| Crystal | Space group | System | expt. | Theory | Remark | Result |
|---|---|---|---|---|---|---|
| Ag₂SiTeO₆ | R3, rhombohedral | Bi_{Si} defect, substitution level 1/4 | - | LDA | - | maximum local spin moment 0.113 μB |
| spinel CdCr2O4 | Fd-3m | Al substituting for Cd, 1 in 4 | - | r2SCAN | - | substitution energy -2.42 eV |
| 3C-Ag(110) surface | - | 13.2 Å thick film | Ag (Fm-3m): mean surface energy 1.13 J/m² (solid-vapor interface) | SCC-DFTB (tight binding) | - | surface energy γ 1.21 J/m^2 |
| HfTi₃Si₈ (hafnium titanium silicide) | C2, monoclinic | Al_{Si} defect (next to 2 Hf, 6 Si and 4 Ti), substitution level 1/24 | - | PBE | - | DOS within ~0.4 eV of EF 0.264 states/eV per atom |
| Bi₂Te₃ (bismuth telluride) | - | atomically thin sheet | - | PBE | - | electron effective mass m* 0.09 mₑ |
| NaLiI6O16 | P-4 | - | - | r2SCAN | - | volume 15.5 A^3/atom |
| Sr3Hf2TaO9 | P4/mmm | N substituting for O (site 2 of 4), 1 in 18 | - | MACE-MPA-0 (machine-learned potential) | - | substitution energy 2.71 eV |
| TiNbB₄ (titanium niobium boride) | P3̄m1, trigonal | - | - | LDA | - | DOS within ~0.4 eV of EF 0.260 states/eV per atom |
| M-type TaLuO₄ | C2/c, monoclinic | W_{Ta} defect, substitution level 1/4 | - | PBEsol | - | net spin magnetic moment per cell 0.999 μB; maximum local spin moment 0.693 μB |
| InGa₂Al₃As₆ (indium gallium aluminum arsenide) | P1, triclinic | C_{As} defect (site 4 of 6), substitution level 1/12 | - | revPBE+D3(BJ) | doubtful: it includes the strain energy of another functional's geometry | substitution energy 2.49 eV |
| TiO₂ (titanium oxide) | - | slab model of the (100) surface, t ≈ 14 Å, outermost O atoms replaced with S | - | PBEsol | - | workfunction 6.14 eV |
| hexagonal ZnTe | P6₃mc, hexagonal | Bi_{Te} defect, substitution level 1/18 | - | PBE+D3 | doubtful | net spin magnetic moment per cell 0.303 μB; maximum local spin moment 0.112 μB |
| fergusonite NbYO₄ | - | - | - | PBE | - | heat of formation -3.21 eV/atom |
| MgSr₂B₂S₆ | C2/m, monoclinic | N_{S} defect (3-fold site), substitution level 1/18 | - | PBE0 | - | calculated electronic gap between occupied and empty levels 2.625 eV; net spin magnetic moment per cell 1 μB; maximum local spin moment 0.383 μB |
| Co3NiSi8 | Cmmm | neutral O interstitial, 24-atom cell | - | PBEsol | - | largest host-atom relaxation distance 0.421 Å |
| GeSiS4 | I-4 | Bi substituting for Si, 1 in 5 | - | PBE | - | net spin magnetic moment per cell 1 μB; maximum local spin moment 0.118 μB |